Simulation summary

Formula; Case; Functional; Remark; Result
aminated monoclinic HfO2(001), with 3.8 bridging NH2 and 3.8 bridging OH per nm², then modified (added HF: 5.7 per nm²); recoil ejection of F from the surface, kick along the outward normal to the F atom, which has 1 F-Hf bond to the surface and lies 2.32 Å below the highest atom, 1.06 nm² cell at 0 K; r2SCAN meta-GGA; not checked against measurements; unrelaxed removal energy of neutral F (all atoms fixed) 7.34 eV
(100) surface of molybdenum, initially bare, with 5.1 chlorine atoms added per square nanometer; recoil ejection of MoCl from the surface, kick along the outward normal to the group MoCl as a whole with ligands that it shared with its neighbours, which has 9 Mo-Mo and 1 Cl-Mo bonds to the surface and whose Mo lies 2.12 Å below the highest atom, 0.79 nm² cell at 0 K; PBEsol on r²SCAN geometries; the same calculation in r2SCAN missed its lab check on differences between elements' cohesive energies; frozen-geometry removal energy E_rem of neutral MoCl 8.89 eV